DFT results

crystal, symmetry, case, theory, remark, energy of substitution [eV]
Ta2Pd9Te, P4/mmm, "Nb_Ta center, 1 in 4", PBEsol, -, 0.25
NiCu5Al2, Fddd, "Hg_Al center, 1 in 8", MACE-MPA-0 (machine-learned potential), -, 1.69
Ba3SrNb2O9, P-3m1, "Cl_O center (6-fold site), 1 in 18", HSE06, doubtful: it includes the strain energy of another functional's geometry, 3.58
Ta4CN3, P-6m2, "As_N center (site 1 of 2), 1 in 12", revTPSS, doubtful: it includes the strain energy of another functional's geometry, 4.64
Y2Pd5Cu5, Pmmm, "Sr substituting for Y (18-fold site), 1 in 4", PBEsol, -, 0.99
Fe3O4, Amm2, "Ga substituting for Fe (site 1 of 2), 1 in 18", OFR2, doubtful: it includes the strain energy of another functional's geometry, -0.89
rock-salt scandium monoselenide, Fm-3m, "Ti_Sc center, 1 in 16", r2SCAN, doubtful: it includes the strain energy of another functional's geometry, 1.65
Sr2ZnAsBi, P-1, "Cs_Sr center (3-fold site), 1 in 12", PBEsol, -, 2.24